- SrB4O7 in P2_12_12, #18: r2SCAN bulk modulus 160 GPa